Within rev-vdW-DF2//r²SCAN+rVV10, the reaction Si2H6(g) → SiH3* + SiH3* (dissociative adsorption; SiH3 goes to the Ga atom and SiH3 to the As atom) at two bonded surface atoms (bare Ga and bare As) on clean GaAs(111)A-2×2 (1.66 nm² cell) (remark: not checked against measurements) is found to have an adsorption energy of the reactant before it reacts (negative values mean binding) of -0.33 eV and a reaction energy relative to the separated reactants of -0.13 eV.